DFT results

Q: What does DFT-PBEsol give for the Al adatom on a CsCl-type NiAl(210) surface whose outermost layer is aluminum (ideal cut, lowest-energy termination) (remark: not checked against measurements)?
A: The E_f^eff at 300 °C (relative to stoichiometric bulk) is 0.86 eV.

Q: What does r2SCAN+rVV10 give for a free-standing (100) film of 6 cation layers cut from polar orthorhombic (Pca21) ZrO2 (polar axis c, with 2 HCl taken up on each face per 26 Å² cell) (remark: not checked against measurements)?
A: The average nearest-neighbour bond length in cation plane 1 counted inwards from the surface (mean of upper and lower faces) is 2.184 Å, the average nearest-neighbour bond length in cation plane 2 counted inwards from the surface (mean of upper and lower faces) is 2.141 Å and the average nearest-neighbour bond length in cation plane 3 counted inwards from the surface (mean of upper and lower faces) is 2.144 Å.

Q: What does binary-encounter-Bethe (BEB) theory on Hartree-Fock orbitals with an ωB97M-V threshold give for gaseous SiH2(OSiMe3) (name: dihydrido(trimethylsiloxo)silicon) (remark: not checked against measurements)?
A: The peak electron-impact total ionization cross section (TICS) is 16.6 Å² and the electron impact energy at maximum σ_ion is 72 eV.

Q: What does HSE06 on r2SCAN+rVV10 geometries give for (Ca, Nb):Hf0.5Zr0.5O2, antipolar orthorhombic Pbca, Ca/(all cations) = 6.25%, Nb/(all cations) = 12.5% (stress-free, one quasi-random Hf13Zr13Nb4Ca2O64 cell) (remark: not checked against measurements)?
A: The highest occupied state relative to that of the ferroelectric Pca2_1 phase (anion alignment) is 0.11 eV and the CBM relative to the polar Pca21 phase's CBM, anion-aligned is -0.11 eV.

Task: estimate the ωB97M-V//ωB97X-D3(BJ) result for the gas-phase dissociation Si(OH)(OEt)⁺ → Si(OH)⁺ + OEt (remark: not checked against measurements; a structure keeps a stray imaginary mode).
Answer: ΔE_diss(0 K) 2.53 eV

Q: What does r2SCAN ΔSCF on r2SCAN+rVV10 geometries give for a C atom (in C8H13Pt; bonded to 3 C and Pt) of the adsorbed product of the step Pt(MeCp)Me3 → Pt(MeCp)Me2* + Me* on Ru(0001) with one hcp-bound O atom per four top-layer Ru atoms (2×2 periodicity) (coverage 0.99 per nm²) (remark: not checked against measurements; the product may have lower forms)?
A: The core-level C 1s binding-energy shift (relative to C bonded to 3 C and Pt in gaseous Pt(MeCp)Me3, after adding the adsorbate-free surface's work function) is -0.53 eV, the initial-state part of the C 1s shift (relative to C bonded to 3 C and Pt in gaseous Pt(MeCp)Me3, after adding the adsorbate-free surface's work function) is 1.58 eV and the final-state (screening) part of the C 1s shift (relative to C bonded to 3 C and Pt in gaseous Pt(MeCp)Me3, after adding the adsorbate-free surface's work function) is -2.11 eV.

Q: What does HSE06 on r2SCAN geometries give for a Ga atom (neighbours O at 1.83, 1.87, 1.87 and 1.92 Å; nearest metal In at 2.94 Å; 2.84 Å from the defect) at an O vacancy holding two H (charge +1; as two H on metals; the missing O was bonded to 1 In, 1 Ga and 1 Zn; nearest metals Zn at 1.7 Å, Ga at 2.0 Å, In at 2.3 Å, Ga at 2.8 Å and Zn at 3.6 Å) in amorphous In-Ga-Zn-O (In:Ga:Zn = 2:1:1) (remark: a learned potential made the glass; the structure isn't a minimum in HSE06; this form is never the stable one in HSE06)?
A: The Ns↑ − Ns↓ in the atom's PAW sphere is -0.001 electrons, the spin-up minus spin-down p occupancy of the atom's PAW sphere is -0.002 electrons and the d-orbital spin population in the atom's PAW sphere is 0.001 electrons.

Task: estimate the r2SCAN+rVV10 result for wurtzite GaN with 16.7% Mg and 16.7% Zr on the cation sublattice ((0001) film at +2% biaxial strain, one quasi-random Ga32Mg8Zr8N48 cell, single domain).
Answer: e33 (clamped-ion) -0.69 C/m2, ionic contribution to the piezoelectric coefficient e33 3.12 C/m2 and clamped-ion C33 356 GPa

Q: What does rev-vdW-DF2 give for TaCl3 adsorbed on Al-terminated Al3Ta(110) (remark: this method missed its lab check on binding energies)?
A: The harmonic Gibbs free energy of adsorption at 10 Pa and 200 °C is -2.64 eV, the harmonic Gibbs free energy of adsorption at 10 Pa and 300 °C is -2.38 eV and the harmonic Gibbs free energy of adsorption at 10 Pa and 400 °C is -2.13 eV.

Q: What does r2SCAN on r2SCAN+rVV10 geometries give for an N atom (in Cl4H2NSi2; bonded to 2 H and Si; donating an H bond to N) of the adsorbed product of the step N-Si(SiCl3)Cl2* + NH3 → N-Si(SiCl3)Cl(NH2)* + HCl (earlier: Si2Cl6 binds at N-H and loses Cl as HCl; SiCl3 = trichlorosilyl) on (0001) surface of β-Si3N4 with NH2 and NH coverages of 6.0 and 6.0 nm⁻² (coverage 0.67 per nm²) (remark: the product may have lower forms)?
A: The ground-state partial charge on N from Bader analysis is -1.69 e, the QTAIM charge of N in the presence of the core hole, including the hole's charge is -1.44 e and the Bader electrons gained by the adsorbate upon core-hole creation (overestimates the charge transfer) is 0.15.

Task: estimate the DFT-r2SCAN result for a Zn atom (bonded to 4 O; 3.55 Å from the defect) at interstitial H (charge +1; as a hydroxyl; nearest metals Zn at 2.4 Å, Zn at 2.5 Å, Zn at 2.6 Å, In at 2.7 Å and Zn at 2.9 Å) in amorphous InGaZnO4 (remark: such values missed their lab check; a learned potential made the glass; includes a lasting rearrangement of the glass).
Answer: ⁶⁷Zn quadrupolar coupling constant C_Q -10.7 MHz and electric field gradient asymmetry parameter 0.86

Q: What does ωB97X-D3(BJ) give for gaseous Mo(MeCp)(CO)2⁺ (triplet, cation of: dicarbonyl(methylcyclopentadienyl)molybdenum) (remark: a ground state's spin is unsure)?
A: The net Hirshfeld charge on the Mo atom is 0.57 e, the methylcyclopentadienyl ligand charge (Hirshfeld) is 0.30 e, the Hirshfeld charge q(CO) of each carbonyl ligand is 0.07 e, the Hirshfeld spin density on Mo is 1.58, the spin population on the MeCp fragment from Hirshfeld analysis is 0.15 and the Hirshfeld spin population per carbonyl ligand is 0.13.

Task: estimate the DFT-PBEsol result for the band of the symmetric C-H stretch of CH3 bonded to Si (9 modes per cell) on amorphous SiO2 slab terminated with 2.1 O-Si(CH3)3 and 2.1 OH per nm² of surface (1.5 nm² cell) (remark: one small patch, and a learned potential made the glass).
Answer: average length of the stretching bonds 1.104 Å

Task: estimate the optB88-vdW//rev-vdW-DF2 result for CH2C(O)CCHCHC adsorbed on Rh(211) (remark: the same calculation in rev-vdW-DF2 missed its lab check).
Answer: ΔE_form with CH4, H2O and H2 gases as the energy reference 5.49 eV

Q: What does RPBE//rev-vdW-DF2 give for the WF(a) → W(a) + F(a) dissociation step on the Si-terminated (112) facet of tetragonal WSi2 (remark: this method puts whole depositions too far uphill)?
A: The ΔE of reaction with adsorbates at infinite separation is 0.56 eV.

Task: estimate the PBE0-D3(BJ)/SMD//B3LYP-D4 result for the aqueous cleavage of the Nb-O bond of NbO(OH)2-ONbO(OH)2 (a cluster model of Nb2O5) by HF with H3O⁺ (3 further explicit waters, etchant at 1 mol/L, its parts already together, a path on which the metal first binds the new group) (remark: this method missed its lab check; includes the metal's uptake of water; the metal may hold too few waters; forms with a further bridge, which can be much lower, were left out).
Answer: ΔG of the reactant complex vs. separated reactants (25 °C) -14.2 kJ/mol, Gibbs free energy difference ΔG at 25 °C of transition state 1 (Nb-F formation accompanied by H transfer) with respect to the sum of the isolated reactants 14.4 kJ/mol, G(intermediate) − G(separated reactants) at 25 °C (bond intact, new non-aqua ligand on the metal) -38.9 kJ/mol, ΔG‡(TS2) with respect to the separated reactants for Nb–O bond scission at 25 °C -13.5 kJ/mol and relative free energy of the product complex (PC) at 25 °C, with the sum of the isolated reactants set to zero -34.7 kJ/mol

Task: estimate the rev-vdW-DF2 result for an adatom of P on free-standing monolayer 2H-MoTe2 (remark: not checked against measurements).
Answer: formation energy when neutral (from black P) 2.83 eV

Task: estimate the RPBE//r2SCAN+rVV10 result for the reaction SiH4(g) → SiH3* + H* (dissociative adsorption) at neighbouring atoms of two dimers in one row (bare Ge and bare Ge) on clean Si(001) 2×1 (2.36 nm² cell) (remark: r2SCAN+rVV10 missed its lab check on barriers; a state with two lone dangling bonds may have a lower, spin-polarized form).
Answer: energy barrier measured from the adsorbed state 0.48 eV, relative energy of the transition state (zero = separated reactants) 0.67 eV, Ea,rev 1.34 eV and overall energy barrier (largest rise from any state to a later one) 0.67 eV

Q: What does DFT-HSE06 give for the complex formed by nitrogen in an interstitial position and oxygen in an interstitial position in diamond cubic Si (charge 0, spin 1/2, about Cs symmetry, nucleus: Si with 1 O at 1.64 Å, 1 N at 1.74 Å and 2 Si at 2.32 to 2.33 Å, 2.94 Å from the atom with the most spin) (remark: this charge is never the stable one; the isotropic part lacks core polarization)?
A: The isotropic hyperfine constant a(²⁹Si) is -30.9 MHz and the anisotropic ²⁹Si hyperfine constant b (A∥ = a + 2b) is -2.07 MHz.

Q: What does DFT-r2SCAN give for interstitial O at the coincidence interface of C54 TiSi2(001) with Ta-terminated WC-type TaN(0001) (one solute atom per 1.38 nm², matched at 7:19 surface cells, rotated by 4.2°, TaN strained by -1.2% and -1.8%, with a the shortest axis and c the longest) (remark: this method missed its lab check; an idealized interface, with no sites tried inside the TaN; the host has moments that may be an artifact; the conductor would break within itself first)?
A: The ΔW_sep per solute atom (Rice-Wang), solute on the TaN fracture surface, negative for embrittlement is -2.12 eV and the change in Griffith work of interfacial separation due to the solute, per unit area, solute on the TaN free surface after cleavage is -0.25 J/m^2.

Q: What does scalar-relativistic r2SCAN give for an isolated neutral Sc–Mn atom pair (lowest electronic state found, head-on collision, by centre-of-mass energy) (remark: not checked against measurements)?
A: The r_min(E = 1 eV) is 1.572 Å, the r_min(E = 3 eV) is 1.458 Å, the r_min(E = 10 eV) is 1.302 Å, the r_min(E = 30 eV) is 1.115 Å, the r_min(E = 100 eV) is 0.886 Å and the r_min(E = 300 eV) is 0.690 Å.

Q: What does r2SCAN+rVV10 give for wurtzite AlN with Zn on 12.5% of the cation sites and Hf on 12.5% of the cation sites (stress-free, one quasi-random Al36Zn6Hf6N48 cell)?
A: The calculated density is 4.855 g/cm^3, the effective polar optical phonon frequency in the plane normal to c is 612 1/cm and the c-axis effective polar phonon wavenumber is 479 1/cm.

Task: estimate the TASK result for near-interface O vacancy in Al2O3/Si(001) (0.2 Å into the amorphous Al2O3 from interface 1, the upper (001) face of Si against Al2O3, at a site bonded to 1 Al + 2 Si) (remark: one site in one model; shallow levels aren't counted).
Answer: stable defect charge state q from VBM to CBM of Si 0.00 e

Q: What does DFT-r2SCAN give for N on O's site next to Zn on Sn's site in rutile SnO2 [P42/mnm] (charge +3, atom: O with 1 N at 1.28 Å and 2 Sn at 2.35 to 2.40 Å, 1.3 Å from the defect)?
A: The ground-state q_Bader(O) is -0.70 e and the O Bader charge variation ΔQ with respect to the perfect lattice is 0.59 e.

Q: What does r2SCAN+rVV10 give for the reaction WF6 → WF5* + F* (dissociative adsorption) on bare wz-ZnO(10-10) surface (1.34 nm² cell)?
A: The R(W-O) in the transition-state geometry, new bond is 1.81 Å, the R(F-Zn) in the transition-state geometry, new bond is 2.73 Å, the transition-state interatomic distance of the W–F bond broken in the reaction is 2.74 Å and the minimum possible magnitude of the imaginary frequency at the saddle point is 96 1/cm.

Task: estimate the DFT-PBEsol result for the open step along [11-2] on the (111) surface of CoSi2 (fluorite structure, unreconstructed, terrace ending in a whole Si-Co-Si layer, one layer high, from the vicinal (132) surface with terraces 7.5 Å wide, second lowest-energy edge termination in PBEsol at midway chemical potentials, whose least coordinated atom is Si with 5 neighbours, stoichiometric, for the Si atom with 6 neighbours within 2.76 Å).
Answer: displacement u⊥ from the bulk lattice site (normal to the vicinal plane, positive outwards) -0.17 Å and average change from bulk in the lengths of bonds to neighboring atoms -2.9 %

Task: estimate the harmonic transition-state theory on optB88-vdW//rev-vdW-DF2 result for the reaction Mo((CH3)3CN)* → Mo* + (CH3)3CN* on Mo/Si-terminated tetragonal MoSi2(110) (remark: the same calculation in rev-vdW-DF2 missed its lab check on barriers; the saddle is mainly another motion than the bond's breaking).
Answer: log10(kf/s⁻¹) at 200 °C 8.6, log10(kf/s⁻¹) at 300 °C 9.1, log10(kf/s⁻¹) at 400 °C 9.5 and log10 kb (s⁻¹ per site, unit coverages) at 300 °C 7.6

Task: estimate the LAK on r2SCAN geometries result for an O atom (bonded to 3 In; 2.86 Å from the defect) at an O vacancy holding one H (charge -1; as H on metal; the missing O was bonded to 4 In; nearest metals In at 2.2 Å, In at 2.4 Å, In at 2.5 Å, In at 2.6 Å and In at 2.6 Å) in amorphous In-Ga-Zn oxide (In:Ga:Zn = 10:1:1) (remark: such values missed their lab check; a learned potential made the glass; it may ionize in a larger cell; metals trap two of the electrons, and in HSE06 such forms are almost never as stable as charge +1).
Answer: ¹⁷O C_Q 4.58 MHz

Task: estimate the ωB97M-V/C-PCM//B3LYP-D4 with no outer waters result for the aqueous equilibrium [ReO2(O2)(OH)(H2O)] + H2O2 ⇌ [ReO3(HO2)(H2O2)(H2O)] (ligand, in any protonation state: peroxide) (remark: not checked against measurements, and ωB97M-V/SMD's mean absolute error on binding constants is 8.1 log units).
Answer: logarithm of the equilibrium constant (log_10 K) at 25 °C -4.3

Q: What does ωB97M-V/SMD//B3LYP-D4 give for the Si–Si bond-breaking reaction between HF2⁻ and SiH(GeH3)2-SiH3, a cluster model for SiGe, in water (3 further explicit waters, etchant at 1 mol/L, associative path) (remark: this method missed its lab check; no saddle was found, so a constrained structure stands in for it)?
A: The ΔE‡_elec (separated reactants → TS2, Si–Si bond rupture) is 62.4 kJ/mol.

Task: estimate the DD-RSH-CAM result for Be on Ga's site in β-Ga2O3 [C2/m] (on the 4i site with 4 O neighbours at a mean 1.85 Å).
Answer: dNN(Be–O) at q = +3 1.52 Å, Be off-site displacement, q = +3 1.63 Å, dNN(Be–O) at q = +2 1.53 Å, Be off-site displacement, q = +2 0.43 Å, dNN(Be–O) at q = +1 1.57 Å and Be off-site displacement, q = +1 0.40 Å

Task: estimate the r2SCAN+rVV10 result for Y+Nb co-substituted HfO2 with the tetragonal P42/nmc structure (cation-site fractions: 3.12% Y, 3.12% Nb) (stress-free, one quasi-random Hf30YNbO64 cell) (remark: not checked against measurements).
Answer: short lattice constant of the pseudocubic cell 5.052 Å, intermediate pseudo-cubic cell parameter 5.057 Å and longest pseudocubic lattice parameter 5.183 Å